Computed values

rev-vdW-DF2 gives the band of the skeletal bend at C bonded to three C and N (mixed with the skeletal bend at Mo bonded to three N and O; rock of CH3 bonded to C; the 3rd highest in wavenumber of 3 such; 4 modes per cell) at the reacting site after the step O-H* + Mo(NtBu)2(NMe2)2 → O-Mo(NtBu)2(NMe2)* + HNMe2 on α-cristobalite SiO2(101) with 4.9 single silanols per nm² (1.6 nm² cell) (remark: such values missed their lab check in r2SCAN+rVV10; the product may have lower forms; less sure, as it couples to atoms that were held) an intensity-weighted harmonic frequency ΣI_iω_i/ΣI_i of 363 cm-1.
PBEsol predicts that the band of the umbrella of CH3 bonded to N (4 modes per cell) at the reacting site after the step Hf(NEtMe)4 → Hf(NEtMe)3* + NEtMe* on bare Si(100), with buckled dimers (p(2×2)) (1.2 nm² cell) (remark: the product may have lower forms) has an intensity-weighted harmonic frequency ΣI_iω_i/ΣI_i of 1344 cm-1.